| Formula | Symmetry | Method | Result |
|---|---|---|---|
| NbMnP | Pnma | r²SCAN | average Bader volume of Nb 13.5 Å3; average Bader volume of Mn 10.7 Å3; average Bader volume of P 16.2 Å3 |
| K₂U₂HfSe₆ | C2/m | r2SCAN+rVV10 | average Bader volume of K 22.1 Å3; average Bader volume of U 22.3 Å3; average Bader volume of Hf 13.8 Å3; average Bader volume of Se 37.9 Å3 |
| ScAlV₂O₆ | P1 | r2SCAN+U | stiffness coefficient c11 365 GPa; stiffness coefficient c12 175 GPa; stiffness coefficient c13 142 GPa; stiffness coefficient c22 360 GPa; stiffness coefficient c23 142 GPa; stiffness coefficient c33 335 GPa |
| Ta2WMn | Fm-3m | r²SCAN | lightness (L*) 78; redness (a*) -1; b* -4; metric chroma C*_ab 4 |
| FeInGaO₄ | Imma | r2SCAN+U | magnetization M 0.00 μB per atom |
| ScPd₂AuZn₂ | P3̄m1 | r²SCAN | g(E_F) 0.46 per eV per atom |
| Sc₄MnZn₃ | P4/mmm | r²SCAN | shear modulus of elasticity 45.6 GPa; Young's modulus 114 GPa; Poisson's ratio σ 0.25; mass per unit volume 4.78 g/cm³; bulk modulus under hydrostatic loading 76.9 GPa; Ranganathan–Ostoja-Starzewski anisotropy index 1.2 |
| Hf₆RuIn₂ | P6̄2m | r²SCAN | unscreened Drude plasma energy 3.21 eV; lowest of the three principal unscreened plasma energies 2.01 eV; lowest plasmon energy 15.09 eV; solar energy absorption of an opaque layer 46 %; fraction of daylight transmitted by a 10-nm-thick film 28 %; hyperbolic bandwidth 0.00 eV |
| Sr₃MgAu₃ | C2/m | r²SCAN | plasma frequency ω_p 2.75 eV; root-mean-square Fermi velocity 4.10 ×10⁵ m/s; product of resistivity and mean free path 29.6 ×10⁻¹⁶ Ω m²; smallest principal plasma frequency 2.42 eV; largest principal plasma frequency 3.21 eV; figure of merit ρλ along the optimal transport axis 22.1 ×10⁻¹⁶ Ω m² |
| C6H4O2NBr | P-1 | HSE06 | theoretical electronic band gap 3.32 eV |
| Mg₆NiIn₂ | P6̄2m | r²SCAN | g(E_F) 0.38 per eV per atom |
| Mn15SnO24 | R-3 | r2SCAN+U | O 2p orbital occupancy per atom 5.1; centroid of the occupied O 2p PDOS (E_F = 0) -4.62 eV |
| CeIrH₃ | Cmcm | r²SCAN | cerium site moment 0.86 Bohr magnetons |
| C16H16CoN2O4 | P-1 | r2SCAN+rVV10 | formation enthalpy -0.26 eV atom⁻¹ |
| BaSr(SO₃)₂ | C2/c | r²SCAN | band gap pressure coefficient -8.6 meV/GPa; theoretical volume deformation potential of the band gap a_V 0.38 eV; theoretical a_V (lowest direct gap) 0.28 eV; bulk modulus under hydrostatic loading 44.9 GPa |
| ScZr₂Zn₆ | P6/mmm | r²SCAN | g(E_F) 0.56 per eV per atom |